First-principles data

Within transition-state theory on ωB97M-V//r²SCAN+rVV10, the reaction [C5H7O2]* + HfCpCl3 → Cl* + [C5H7O2]Hf(C5H5)Cl2* (HfCpCl3 = trichloro(cyclopentadienyl)hafnium) at a full inhibitor layer of acetylacetone (enol) (bound by Hacac + OH* → C5H7O2* + H2O; 3.3 per nm²), less one molecule per cell, on amorphous HfO$_2$ surface bearing 6.7 OH groups per nm² (10 Pa gas pressure, 1.19 nm² cell) (remark: not checked against measurements; a higher saddle may lie on the way; an unconfirmed saddle; in the adsorbed product the ligand only bridges to the surface; one patch of a glass that a learned potential made; the product can fall back, so it assumes a further step that takes 1 s; with estimated vibrations) is found to have a log10 of the site-normalised net rate (s⁻¹) at 150 °C, parallel reactions not considered of -6.9, a log10 of the site-normalised net rate (s⁻¹) at 250 °C, parallel reactions not considered of -8.4 and a log10 of the site-normalised net rate (s⁻¹) at 350 °C, parallel reactions not considered of -9.5.